Task: estimate the r2SCAN meta-GGA result for a Zn atom (bonded to 4 O; 3.76 Å from the defect) at an O vacancy holding two H (charge +2; as one H on metal and a hydroxyl; the missing O was bonded to 1 In, 1 Ga and 2 Zn; nearest metals Ga at 1.9 Å, Zn at 2.1 Å, Zn at 2.5 Å, In at 2.6 Å and Ga at 3.5 Å) in amorphous InGaZnO4 cooled from the melt at 3 K/ps (remark: not checked against measurements; a learned potential made the glass; includes a lasting rearrangement of the glass; without the cell's charged background, about 0.2 eV higher per unit of positive charge; with the core hole its sign may differ).
Answer: initial-state contribution to the Zn 1s binding energy shift from the average over Zn atoms in the defect-free film 0.29 eV and initial-state Zn 1s core-level binding energy shift relative to the same atom in the defect-free structure 0.15 eV